r2SCAN predicts that a Ga atom (bonded to 4 O; 3.80 Å from the defect) at interstitial H (charge -1; as a hydroxyl; nearest metals Ga at 2.5 Å, In at 2.6 Å, Zn at 2.8 Å, In at 3.0 Å and In at 3.1 Å) in low-density non-crystalline InGaZnO4 (mass density 5.24 g/cm³) (remark: such values missed their lab check; a learned potential made the glass; metals trap two of the electrons, and in HSE06 such forms are almost never as stable as charge +1) has a quadrupole coupling C_Q of ⁷¹Ga of 14.2 MHz and a field-gradient asymmetry η of 0.43.